First-principles data

| Compound | Space group | System | Functional | Remark | Result |
|---|---|---|---|---|---|
| substitutional nitrogen impurity (N_O) in an amorphous oxide of In and Ga in the atomic ratio 1:5 | - | mean over sites | HISS | a learned potential made the glass; not checked against measurements, and a related check on crystals missed | reaction energy E_r for occupying the vacant O site from ½N2 (charge state going from 0 to -1, electron chemical potential at the CBM, negative if downhill) -1.16 eV |
| monoclinic Ga2O3 | - | Be atom occupying a Ga lattice site paired with an Al atom occupying a Ga lattice site (Be_Ga–Al_Ga), charge +1, spin 1, on the Ga site with 4 O at a mean 1.84 Å and the Ga site with 6 O at a mean 2.00 Å, about C1 symmetry | DFT-HSE06 | - | net unpaired spin on all aluminum atoms combined 0.00 electrons; net unpaired spin on all beryllium atoms combined -0.01 electrons; net unpaired spin on all gallium atoms combined -0.04 electrons; net unpaired spin on all oxygen atoms combined 2.05 electrons |
| clean (111) surface of Pt | - | reaction N2H4 → NHNH2* + H* (dissociative adsorption), 1.07 nm² cell | r2SCAN+rVV10 | its electronic state is in doubt | transition-state interatomic distance of the H–N bond broken in the reaction 1.54 angstrom; lower bound on the imaginary vibrational wavenumber of the transition state 766 cm-1 |
| Ag substituting for Al at the (211) twin boundary in θ-CuAl2 | - | substituting on the most open Al site, one solute atom per 0.74 nm² | DFT-r2SCAN | not checked against measurements | impurity segregation energy with respect to a substitutional lattice site in bulk CuAl2 (negative if bound) -0.29 eV |
| Ag solute at the Σ3 (112)[1-10] STGB in fcc Ir | - | substituting for Ir 3.7 Å from the boundary plane, one solute atom per 0.72 nm² | DFT-r2SCAN | this method missed its lab check | energy change on moving the solute from a substitutional site in bulk Ir to the segregation site -0.21 eV |
| Al at the [1-10]-tilt Σ3 (111) symmetric grain boundary in bcc W | - | 1.44 solute atoms per nm² | DFT-r2SCAN | this method missed its lab check | most negative segregation energy among the sites, from the most stable site in bulk W (negative = attractive) -0.44 eV |
| antipolar orthorhombic Pbca ZrO2 with cation fractions of 12.5% lanthanum and 6.25% molybdenum | - | stress-free, one quasi-random Zr26La4Mo2O64 cell | r2SCAN+rVV10 | - | mean q_B(La) 2.16 e; mean q_B(Zr) 2.68 e; mean q_B(Mo) 2.83 e; mean q_B(O) -1.31 e |
| amorphous InGaO_x (In/Ga = 2/1) | - | Ga atom (bonded to 5 O; 3.60 Å from the defect) at an O vacancy holding two H (charge +2; as one H on metal and a hydroxyl; the missing O was bonded to 2 In and 2 Ga; nearest metals Ga at 1.8 Å, Ga at 1.9 Å, In at 2.7 Å, In at 3.2 Å and Ga at 3.5 Å) | DFT-r2SCAN | not checked against measurements; a learned potential made the glass; includes a lasting rearrangement of the glass; without the cell's charged background, about 0.2 eV higher per unit of positive charge; with the core hole its sign may differ | initial-state Ga 1s core-level shift (CLS) from the mean Ga binding energy in the defect-free film -0.12 eV; initial-state Ga 1s core-level shift (CLS) from the same atom's binding energy in the pristine structure -0.04 eV |
| the reaction 1/2 [RhCl(CO)2]2(g) + 1/12 B2H6(g) → Rh(s) + 1/6 BCl3(g) + 2 CO(g) + 1/2 HCl(g) | - | - | optB88-vdW//rev-vdW-DF2 | this method missed its lab check, putting depositions too far uphill | E_elec(products) − E_elec(reactants) 1.45 eV; ΔG at 200 °C with each gas at 1 bar -0.07 eV; ΔG at 300 °C with each gas at 1 bar -0.36 eV; ΔG at 400 °C with each gas at 1 bar -0.64 eV |
| a-InGaZnO4 cooled at a rate of 270 × 10¹² K/s | - | Zn atom (bonded to 4 O; 2.30 Å from the defect) at interstitial H (charge +1; as a hydroxyl; nearest metals Zn at 2.3 Å, Zn at 2.5 Å, Ga at 2.7 Å, Ga at 3.0 Å and In at 3.0 Å) | HSE06 on r2SCAN geometries | such values missed their lab check; a learned potential made the glass | C_Q(⁶⁷Zn) 26.9 MHz |
| amorphous SiO2 surface with 4.1 OH groups per square nanometer | - | reaction O-H* + O-In(OH)2* → (O)2In(OH)* + H2O (condensation; following O-H* + InMe3 → O-InMe2* + CH4 and then O-InMe2* + H2O → O-InMe(OH)* + CH4 and then O-InMe(OH)* + H2O → O-In(OH)2* + CH4; the grafted In is bonded to one O and one OH of the surface), 1.45 nm² cell | RPBE//r2SCAN+rVV10 | not checked against measurements; one patch of a glass that a learned potential made | activation energy E_a 0.21 eV; activation barrier for the reverse reaction, starting from the adsorbed products 0.14 eV; overall barrier for reaction and desorption, taken as the largest uphill energy difference from any earlier to any later state 0.80 eV |
| amorphous InGaO_x (In/Ga = 1/2) | - | In atom (bonded to 6 O; 3.27 Å from the defect) at interstitial H (charge +1; as a hydroxyl; nearest metals Ga at 2.3 Å, Ga at 2.4 Å, In at 2.5 Å, Ga at 3.0 Å and In at 3.0 Å) | DFT-r2SCAN | not checked against measurements; a learned potential made the glass; without the cell's charged background, about 0.2 eV higher per unit of positive charge; with the core hole its sign may differ | initial-state In 1s core-level shift (CLS) from the mean In binding energy in the defect-free film -0.51 eV; initial-state In 1s core-level shift (CLS) from the same atom's binding energy in the pristine structure 0.14 eV |
| the reaction Ni(dmap)2* + H* → Ni(dmap)* + Hdmap* on Al-terminated Ni2Al3(10-11) | - | Hdmap: 1-dimethylamino-2-propanol, dmap: 1-dimethylamino-2-propoxide | r2SCAN+rVV10//rev-vdW-DF2 | the same calculation in rev-vdW-DF2 missed its lab check; the barrier may be far too high, as the path may not begin at the reactant's lowest pose; an earlier saddle may be higher | activation energy relative to the separately adsorbed reactants 2.07 eV |
| polar orthorhombic HfO2 | No. 29 | Zr atom occupying a Hf lattice site paired with a Si atom occupying a Hf lattice site (Zr_Hf–Si_Hf), charge +1, spin 1/2, about C1 symmetry, nucleus: O with 1 Si at 1.78 Å, 1 Hf at 2.48 Å and 1 Zr at 2.71 Å, with the most spin | DFT-HSE06 | the electron may be partly the host's own | integrated p spin density inside the atomic PAW sphere 0.594 electrons |
| In-Ga-Zn oxide (amorphous, 3:2:1 metal atomic ratio) | - | Ga atom (neighbours O at 1.84, 1.85 and 1.89 Å; H at 1.53 Å; nearest metal In at 3.00 Å; 1.53 Å from the defect) at interstitial H (charge -1; as H on metal; nearest metals Ga at 1.5 Å, In at 2.3 Å, Ga at 3.4 Å, Ga at 3.7 Å and Zn at 3.8 Å) | LAK on r2SCAN geometries | such values missed their lab check; a learned potential made the glass; usually not the lowest form at this charge; includes a lasting rearrangement of the glass | ⁷¹Ga quadrupole coupling C_Q (eQV_zz/h) -29.7 MHz; electric-field-gradient (EFG) asymmetry η 0.13 |
| KTaO3 (perovskite) | - | (110) film at 0% biaxial strain, space group Pm-3m, pseudocubic axes a ≤ b | r2SCAN+rVV10 | not checked against measurements | a 3.982 angstrom; lattice parameter b 3.982 angstrom; lattice constant c 3.982 angstrom; volume per f.u. 63.14 Å3; mean interoctahedral B–X–B bond angle 180.0 ° |